SbAsSSeI2 (P2_1, no. 4), 2 + 2 superlattice by PBE+D3(BJ) → average nearest-neighbor distance around Sb (CN = 3) 2.752 Å, average nearest-neighbor distance around As (CN = 3) 2.461 Å